Relaxed structures from a DFT study of Cu substituting for Sc at the coincidence interface of Al3Sc(111) with N-terminated wurtzite AlN(000-1)

They can include metastable forms and reference structures, such as a clean host or a free molecule. Learned potentials proposed many of the starting structures, and made any amorphous part.

A slab (Al133CuN52Sc26, net moment 6.4 μB), relaxed in r2SCAN with the first 42 atoms held:
212
Lattice="11.5584 0 0 -5.7792 10.0099 0 0 0 37.7" pbc="T T F"
N 8.093 0.797 13.529
N -0.288 1.554 13.53
Al 9.463 2.091 13.466
N 9.018 3.924 13.533
N 5.02 0.044 13.587
N 2.839 2.342 13.647
N 5.932 3.157 13.574
N 0.586 4.606 13.583
N 3.678 5.422 13.57
N 6.767 6.238 13.65
N -1.651 6.96 13.588
N 1.432 7.695 13.643
N 4.521 8.515 13.576
N -3.883 9.276 13.588
Al 3.24 0.523 14.183
Al 6.345 1.363 14.18
Al 1.031 2.829 14.208
Al 4.173 3.673 14.19
Al 7.252 4.425 14.202
Al -1.172 5.153 14.186
Al 1.919 5.875 14.188
Al 4.947 6.727 14.184
Al -3.413 7.491 14.183
Al -0.34 8.261 14.179
Al 2.761 9.023 14.195
Al 5.872 9.765 14.184
Al -2.12 7.066 16.731
Al -3.563 9.593 16.725
Al -0.656 9.577 16.728
Al 6.552 2.018 16.8
Al 0.74 2.106 16.828
Sc 3.612 2.074 16.824
Al 5.075 4.538 16.765
Al 7.989 4.525 16.83
Al -0.712 4.599 16.801
Al 2.209 4.629 16.763
Sc 6.587 7.032 16.822
Sc 0.801 7.121 16.827
Al 3.72 7.064 16.758
Al 2.271 9.589 16.826
Al 5.16 9.605 16.795
Sc 9.444 2.069 16.915
N 3.24 0.551 6.542
N 4.124 3.631 6.534
N 1.892 5.927 6.54
N 5.008 6.716 6.501
N -3.433 7.481 6.542
N -0.328 8.248 6.52
N 6.351 1.312 6.554
N 0.998 2.846 6.59
N 7.237 4.399 6.554
N -1.214 5.17 6.566
N 2.786 9.017 6.56
N 5.895 9.795 6.615
Al 5.07 0.016 6.836
N 9.461 2.089 6.814
Al 0.519 4.604 6.85
Al -1.601 6.952 6.843
Al 4.616 8.488 6.845
Al 8.087 0.833 6.874
Al -0.296 1.562 6.859
Al 2.733 2.363 6.863
Al 5.918 3.054 6.857
Al 9.06 3.909 6.875
Al 3.721 5.473 6.853
Al 6.728 6.217 6.851
Al 1.394 7.745 6.859
Al -3.929 9.295 6.878
N 4.981 0.037 8.81
Al 9.452 2.083 8.833
N 2.843 2.329 8.798
N 5.895 3.166 8.798
N 0.59 4.684 8.816
N 3.657 5.402 8.8
N 6.806 6.215 8.793
N -1.682 6.985 8.815
N 1.465 7.715 8.797
N 4.523 8.494 8.816
N -3.842 9.263 8.815
N 8.104 0.757 8.889
N 8.976 3.917 8.889
N -0.307 1.581 8.966
Al 6.318 1.326 9.183
Al 1.042 2.874 9.185
Al -1.202 5.192 9.195
Al 5 6.709 9.203
Al -0.334 8.254 9.205
Al 5.893 9.766 9.172
Al 3.244 0.541 9.296
Al 4.125 3.63 9.287
Al 7.218 4.434 9.29
Al 1.899 5.936 9.291
Al -3.424 7.479 9.295
Al 2.779 8.988 9.296
N 6.309 1.343 11.149
N 3.227 0.55 11.218
N 1.07 2.87 11.162
N 4.128 3.632 11.204
N 7.208 4.443 11.202
N -1.182 5.19 11.159
N 1.904 5.939 11.21
N 5.007 6.704 11.169
N -3.436 7.475 11.218
N -0.317 8.253 11.18
N 2.762 8.981 11.21
N 5.908 9.738 11.151
Al 8.073 0.78 11.544
Al -0.274 1.557 11.46
N 9.448 2.096 11.456
Al 5.015 0.04 11.64
Al 9.009 3.947 11.551
Al 0.578 4.636 11.643
Al -1.644 6.965 11.643
Al 4.556 8.501 11.639
Al 2.809 2.349 11.678
Al 5.908 3.131 11.656
Al 3.682 5.429 11.652
Al 6.768 6.224 11.681
Al 1.436 7.714 11.678
Al -3.891 9.273 11.657
Al 0.767 5.408 19.149
Sc 0.807 0.428 19.222
Al 3.676 0.387 19.169
Sc 6.567 0.367 19.221
Al 9.472 0.383 19.202
Al -0.662 2.931 19.204
Al 2.208 2.933 19.171
Al 5.12 2.895 19.152
Al 7.977 2.895 19.206
Sc -2.147 5.418 19.224
Sc 3.67 5.409 19.223
Al 6.544 5.382 19.174
Al -3.547 7.925 19.171
Al -0.682 7.912 19.168
Al 2.256 7.909 19.169
Al 5.122 7.922 19.152
Sc 0.781 3.753 21.545
Al -0.655 1.237 21.566
Al 2.227 1.241 21.56
Al 5.114 1.231 21.555
Al 8.003 1.232 21.569
Al -2.116 3.747 21.569
Al 3.668 3.743 21.56
Sc 6.55 3.73 21.557
Al -3.562 6.241 21.563
Al -0.671 6.245 21.551
Al 2.234 6.242 21.553
Al 5.118 6.238 21.563
Al -4.993 8.747 21.561
Sc -2.105 8.744 21.551
Al 0.784 8.743 21.555
Sc 3.676 8.74 21.552
Al 0.782 2.067 23.908
Sc 3.676 2.07 23.931
Al 6.565 2.076 23.946
Sc 9.452 2.073 23.936
Al -0.665 4.572 23.925
Al 2.234 4.577 23.908
Al 5.119 4.57 23.922
Al 8.002 4.57 23.928
Al -2.11 7.072 23.916
Sc 0.784 7.076 23.905
Al 3.681 7.075 23.909
Sc 6.564 7.073 23.949
Al -3.55 9.579 23.913
Al -0.654 9.586 23.925
Al 2.228 9.584 23.932
Al 5.116 9.576 23.914
Sc 0.781 0.395 26.255
Al 3.675 0.409 26.305
Sc 6.561 0.425 26.3
Al 9.458 0.412 26.313
Al -0.685 2.892 26.303
Al 2.229 2.902 26.268
Al 5.113 2.913 26.33
Al 8.001 2.914 26.331
Sc -2.104 5.405 26.284
Al 0.79 5.429 26.264
Sc 3.677 5.416 26.268
Al 6.566 5.38 26.313
Al -3.539 7.911 26.309
Al -0.67 7.921 26.255
Al 2.249 7.922 26.257
Al 5.12 7.911 26.308
Al 0.805 8.617 28.465
Sc 0.79 3.755 28.553
Al -0.637 6.239 28.629
Al -0.651 1.228 28.736
Al 2.17 1.21 28.655
Al 4.958 1.344 28.7
Al 8.157 1.336 28.688
Al 3.669 3.815 28.652
Al -3.529 6.21 28.677
Al 2.252 6.242 28.652
Al 5.11 6.21 28.686
Al -4.962 8.746 28.667
Sc -2.04 8.741 28.677
Sc 3.658 8.744 28.693
Al -2.067 3.73 28.788
Sc 6.572 3.729 28.77
Al 6.571 0.243 30.515
Cu 3.178 2.381 30.579
Al -2.105 6.844 30.942
Sc 0.798 7.256 30.939
Al 0.7 2.076 31.01
Al -0.483 4.643 31.037
Al 3.708 6.94 31.021
Sc 6.583 6.967 31.002
Al 5.316 9.588 30.982
Al -3.589 9.667 31.011
Al 4.91 4.507 31.078
Al 2.197 4.651 31.081

A slab (Al133CuN52Sc26, net moment 6.4 μB), relaxed in r2SCAN with the first 42 atoms held:
212
Lattice="11.5584 0 0 -5.7792 10.0099 0 0 0 37.7" pbc="T T F"
N 8.093 0.797 13.529
N -0.288 1.554 13.53
Al 9.463 2.091 13.466
N 9.018 3.924 13.533
N 5.02 0.044 13.587
N 2.839 2.342 13.647
N 5.932 3.157 13.574
N 0.586 4.606 13.583
N 3.678 5.422 13.57
N 6.767 6.238 13.65
N -1.651 6.96 13.588
N 1.432 7.695 13.643
N 4.521 8.515 13.576
N -3.883 9.276 13.588
Al 3.24 0.523 14.183
Al 6.345 1.363 14.18
Al 1.031 2.829 14.208
Al 4.173 3.673 14.19
Al 7.252 4.425 14.202
Al -1.172 5.153 14.186
Al 1.919 5.875 14.188
Al 4.947 6.727 14.184
Al -3.413 7.491 14.183
Al -0.34 8.261 14.179
Al 2.761 9.023 14.195
Al 5.872 9.765 14.184
Al -2.12 7.066 16.731
Al -3.563 9.593 16.725
Al -0.656 9.577 16.728
Al 6.552 2.018 16.8
Al 0.74 2.106 16.828
Sc 3.612 2.074 16.824
Al 5.075 4.538 16.765
Al 7.989 4.525 16.83
Al -0.712 4.599 16.801
Al 2.209 4.629 16.763
Sc 6.587 7.032 16.822
Sc 0.801 7.121 16.827
Al 3.72 7.064 16.758
Al 2.271 9.589 16.826
Al 5.16 9.605 16.795
Sc 9.444 2.069 16.915
N 3.24 0.551 6.542
N 4.124 3.631 6.534
N 1.892 5.927 6.54
N 5.008 6.716 6.501
N -3.433 7.481 6.542
N -0.328 8.248 6.52
N 6.351 1.312 6.553
N 0.998 2.846 6.589
N 7.237 4.399 6.554
N -1.213 5.17 6.566
N 2.786 9.017 6.56
N 5.895 9.795 6.614
Al 5.07 0.016 6.835
N 9.461 2.09 6.814
Al 0.519 4.604 6.849
Al -1.601 6.952 6.843
Al 4.616 8.488 6.845
Al 8.087 0.833 6.873
Al -0.296 1.562 6.859
Al 2.733 2.363 6.863
Al 5.918 3.054 6.857
Al 9.06 3.909 6.875
Al 3.721 5.473 6.853
Al 6.728 6.217 6.851
Al 1.394 7.744 6.859
Al -3.929 9.295 6.878
N 4.981 0.037 8.81
Al 9.453 2.083 8.833
N 2.843 2.329 8.798
N 5.895 3.166 8.797
N 0.59 4.684 8.816
N 3.657 5.402 8.8
N 6.806 6.215 8.793
N -1.682 6.985 8.814
N 1.465 7.715 8.797
N 4.523 8.494 8.816
N -3.842 9.263 8.815
N 8.104 0.757 8.889
N 8.976 3.917 8.889
N -0.307 1.581 8.965
Al 6.319 1.326 9.183
Al 1.042 2.874 9.186
Al -1.202 5.192 9.195
Al 5 6.709 9.203
Al -0.334 8.254 9.206
Al 5.893 9.767 9.173
Al 3.244 0.541 9.295
Al 4.125 3.63 9.287
Al 7.218 4.434 9.29
Al 1.899 5.936 9.291
Al -3.424 7.479 9.295
Al 2.779 8.988 9.296
N 6.309 1.343 11.149
N 3.227 0.55 11.217
N 1.07 2.87 11.162
N 4.128 3.632 11.203
N 7.208 4.443 11.202
N -1.182 5.19 11.159
N 1.904 5.939 11.21
N 5.007 6.704 11.169
N -3.436 7.475 11.218
N -0.317 8.253 11.18
N 2.762 8.981 11.209
N 5.908 9.738 11.151
Al 8.073 0.78 11.544
Al -0.273 1.557 11.461
N 9.448 2.096 11.456
Al 5.015 0.04 11.64
Al 9.009 3.947 11.551
Al 0.578 4.636 11.643
Al -1.644 6.965 11.643
Al 4.556 8.501 11.639
Al 2.809 2.349 11.678
Al 5.908 3.131 11.656
Al 3.682 5.429 11.652
Al 6.768 6.224 11.681
Al 1.436 7.714 11.678
Al -3.891 9.273 11.657
Al 0.766 5.408 19.15
Sc 0.806 0.429 19.221
Al 3.677 0.388 19.167
Sc 6.567 0.367 19.222
Al 9.47 0.384 19.203
Al -0.662 2.932 19.204
Al 2.208 2.933 19.17
Al 5.121 2.895 19.151
Al 7.976 2.896 19.206
Sc -2.147 5.418 19.225
Sc 3.67 5.409 19.226
Al 6.544 5.381 19.172
Al -3.547 7.925 19.168
Al -0.683 7.912 19.167
Al 2.256 7.91 19.17
Al 5.121 7.923 19.15
Sc 0.781 3.753 21.546
Sc -2.107 8.743 21.541
Al -0.656 1.239 21.565
Al 2.226 1.24 21.558
Al 5.116 1.229 21.555
Al 8.002 1.231 21.57
Al -2.115 3.748 21.571
Al 3.668 3.743 21.56
Sc 6.549 3.734 21.556
Al -3.558 6.24 21.562
Al -0.672 6.245 21.557
Al 2.233 6.244 21.559
Al 5.114 6.238 21.563
Al -4.993 8.748 21.556
Al 0.784 8.744 21.559
Sc 3.677 8.739 21.555
Al 0.778 2.069 23.908
Sc 3.674 2.076 23.923
Al 6.567 2.075 23.94
Sc 9.454 2.071 23.935
Al -0.666 4.574 23.93
Al 2.235 4.579 23.913
Al 5.119 4.57 23.933
Al 8.007 4.57 23.936
Al -2.105 7.07 23.918
Sc 0.79 7.078 23.918
Al 3.674 7.078 23.929
Sc 6.557 7.071 23.931
Al -3.555 9.578 23.901
Al -0.652 9.586 23.911
Al 2.229 9.583 23.938
Al 5.111 9.576 23.919
Sc 0.775 0.389 26.248
Al 3.674 0.414 26.262
Sc 6.551 0.422 26.296
Al 9.443 0.411 26.337
Al -0.694 2.885 26.304
Al 2.216 2.901 26.263
Al 5.112 2.907 26.319
Al 8.01 2.901 26.329
Sc -2.093 5.407 26.312
Al 0.789 5.418 26.272
Sc 3.671 5.407 26.292
Al 6.57 5.392 26.306
Al -3.557 7.895 26.262
Al -0.637 7.923 26.259
Al 2.23 7.928 26.31
Al 5.114 7.902 26.306
Sc 0.766 3.747 28.546
Sc -2.098 8.727 28.509
Al 2.177 1.205 28.619
Al -0.681 1.225 28.741
Al 3.668 3.744 28.709
Sc 6.577 3.749 28.704
Al -3.487 6.199 28.718
Al 2.25 6.229 28.696
Al 5.12 6.183 28.697
Al -0.609 6.292 28.652
Al -4.958 8.727 28.654
Sc 3.686 8.709 28.712
Al 0.792 8.865 28.726
Al 5.103 1.255 28.752
Al 8.043 1.275 28.766
Al -2.094 3.686 28.833
Cu 3.451 2.049 30.623
Al 0.823 2.047 30.945
Al -0.476 4.703 30.99
Al 3.753 6.871 31.033
Sc 6.621 6.939 31.014
Al -2.019 7.166 31.037
Sc 0.854 7.226 31.032
Al -3.503 9.617 30.991
Al 5.389 9.592 30.988
Al -0.778 9.675 31.037
Al 2.244 4.524 31.052
Al 4.971 4.459 31.07

A slab (Al133CuN52Sc26, net moment 5.2 μB), relaxed in r2SCAN with the first 42 atoms held:
212
Lattice="11.5584 0 0 -5.7792 10.0099 0 0 0 37.7" pbc="T T F"
N 8.093 0.797 13.529
N -0.288 1.554 13.53
Al 9.463 2.091 13.466
N 9.018 3.924 13.533
N 5.02 0.044 13.587
N 2.839 2.342 13.647
N 5.932 3.157 13.574
N 0.586 4.606 13.583
N 3.678 5.422 13.57
N 6.767 6.238 13.65
N -1.651 6.96 13.588
N 1.432 7.695 13.643
N 4.521 8.515 13.576
N -3.883 9.276 13.588
Al 3.24 0.523 14.183
Al 6.345 1.363 14.18
Al 1.031 2.829 14.208
Al 4.173 3.673 14.19
Al 7.252 4.425 14.202
Al -1.172 5.153 14.186
Al 1.919 5.875 14.188
Al 4.947 6.727 14.184
Al -3.413 7.491 14.183
Al -0.34 8.261 14.179
Al 2.761 9.023 14.195
Al 5.872 9.765 14.184
Al -2.12 7.066 16.731
Al -3.563 9.593 16.725
Al -0.656 9.577 16.728
Al 6.552 2.018 16.8
Al 0.74 2.106 16.828
Sc 3.612 2.074 16.824
Al 5.075 4.538 16.765
Al 7.989 4.525 16.83
Al -0.712 4.599 16.801
Al 2.209 4.629 16.763
Sc 6.587 7.032 16.822
Sc 0.801 7.121 16.827
Al 3.72 7.064 16.758
Al 2.271 9.589 16.826
Al 5.16 9.605 16.795
Sc 9.444 2.069 16.915
Cu -2.164 8.779 5.287
N 3.239 0.453 6.402
N -3.383 7.562 6.404
N -0.411 8.273 6.379
N 4.107 3.61 6.514
N 7.24 4.436 6.548
N 1.875 5.934 6.52
N 5.006 6.724 6.486
N 6.349 1.331 6.601
N -1.212 5.161 6.597
N 2.75 9.019 6.561
N 0.998 2.819 6.69
Al 2.749 2.254 6.801
Al 3.714 5.468 6.843
Al 6.785 6.305 6.772
Al 1.335 7.755 6.803
N 5.866 9.797 6.806
Al 5.046 0.068 6.917
Al 8.08 0.838 6.918
Al -0.319 1.566 6.924
N 9.454 2.092 6.861
Al 5.917 3.081 6.875
Al 9.053 3.911 6.913
Al 0.522 4.594 6.872
Al -1.648 6.922 6.92
Al 4.577 8.482 6.883
Al -3.935 9.297 6.977
N 5.001 0.021 8.848
N 2.874 2.307 8.765
N 5.897 3.181 8.807
N 0.594 4.697 8.825
N 3.652 5.4 8.783
N 6.809 6.232 8.752
N -1.662 6.987 8.849
N 1.419 7.724 8.752
N 4.479 8.46 8.839
N 8.096 0.757 8.918
Al 9.427 2.097 8.9
N 8.969 3.934 8.91
N -3.846 9.265 8.887
N -0.334 1.597 9.088
Al 1.073 2.878 9.122
Al 5.874 9.746 9.123
Al 6.315 1.337 9.205
Al -1.193 5.193 9.226
Al 5.004 6.693 9.207
Al 3.248 0.533 9.303
Al 4.118 3.624 9.281
Al 7.209 4.461 9.29
Al 1.896 5.951 9.281
Al -3.424 7.483 9.296
Al -0.339 8.253 9.283
Al 2.747 8.977 9.3
N 1.087 2.881 11.14
N 5.889 9.726 11.143
N 3.228 0.555 11.228
N 6.303 1.352 11.163
N 4.123 3.635 11.2
N 7.201 4.454 11.204
N -1.178 5.186 11.175
N 1.905 5.95 11.201
N 5.007 6.697 11.17
N -3.437 7.466 11.226
N -0.317 8.252 11.215
N 2.745 8.975 11.213
Al -0.29 1.566 11.277
N 9.428 2.103 11.44
Al 8.064 0.779 11.545
Al 5.009 0.049 11.648
Al 9 3.954 11.554
Al 0.585 4.629 11.637
Al 4.55 8.501 11.63
Al -3.907 9.277 11.631
Al 2.804 2.349 11.677
Al 5.903 3.139 11.655
Al 3.68 5.428 11.65
Al 6.765 6.229 11.689
Al -1.651 6.959 11.651
Al 1.434 7.711 11.7
Sc 0.803 0.43 19.222
Al 3.675 0.389 19.169
Sc 6.566 0.367 19.224
Al 9.47 0.384 19.204
Al -0.663 2.933 19.206
Al 2.205 2.934 19.171
Al 5.118 2.896 19.151
Al 7.973 2.898 19.205
Sc -2.149 5.42 19.225
Al 0.764 5.408 19.151
Sc 3.668 5.41 19.227
Al 6.542 5.382 19.174
Al -3.548 7.926 19.171
Al -0.685 7.912 19.167
Al 2.255 7.909 19.171
Al 5.119 7.924 19.151
Sc -2.109 8.746 21.547
Al -0.655 1.237 21.567
Al 2.221 1.241 21.557
Al 5.113 1.232 21.553
Al 8.002 1.231 21.57
Al -2.116 3.747 21.569
Al 3.664 3.747 21.558
Sc 6.546 3.732 21.558
Sc 0.78 3.751 21.55
Al -3.562 6.242 21.564
Al -0.672 6.245 21.557
Al 2.233 6.242 21.563
Al 5.114 6.24 21.565
Al -4.996 8.747 21.558
Al 0.784 8.739 21.557
Sc 3.674 8.74 21.554
Al 0.777 2.071 23.921
Sc 3.664 2.078 23.912
Al 6.561 2.081 23.938
Sc 9.454 2.074 23.935
Al -0.661 4.571 23.93
Al 2.229 4.582 23.921
Al 5.111 4.579 23.924
Al 7.998 4.571 23.926
Al -2.11 7.076 23.915
Sc 0.786 7.077 23.926
Al 3.671 7.076 23.927
Sc 6.556 7.074 23.945
Al -3.563 9.578 23.905
Al -0.657 9.586 23.914
Al 2.231 9.58 23.939
Al 5.117 9.58 23.919
Al 3.663 0.384 26.233
Sc 0.777 0.391 26.285
Sc 6.569 0.42 26.285
Al 9.458 0.411 26.316
Al -0.685 2.895 26.323
Al 2.232 2.896 26.29
Al 5.129 2.938 26.268
Al 8.005 2.918 26.32
Sc -2.106 5.405 26.263
Al 0.783 5.416 26.288
Sc 3.66 5.419 26.308
Al 6.565 5.378 26.313
Al -3.547 7.897 26.294
Al -0.654 7.917 26.271
Al 2.219 7.913 26.313
Al 5.105 7.907 26.31
Al 4.977 1.324 28.448
Sc 0.796 3.722 28.6
Al -0.637 6.294 28.611
Al 0.789 8.632 28.623
Sc -2.074 8.786 28.625
Al 2.208 1.202 28.661
Al 8.185 1.359 28.668
Al 3.66 3.79 28.713
Al -3.535 6.2 28.657
Al 5.118 6.208 28.679
Al -4.973 8.73 28.674
Sc 3.661 8.744 28.667
Al -0.655 1.239 28.837
Sc 6.536 3.697 28.79
Al -2.056 3.772 28.813
Al 2.17 6.246 28.837
Al 6.449 0.529 30.454
Sc 3.858 1.937 30.941
Al -2.106 6.891 30.915
Al 0.946 1.937 31.021
Al -0.24 5.065 30.951
Sc 6.619 6.929 31.013
Al 3.761 6.997 30.963
Al 5.286 9.505 30.99
Al 2.293 4.433 31.121
Al -3.596 9.491 31.067
Al 4.923 4.613 31.177
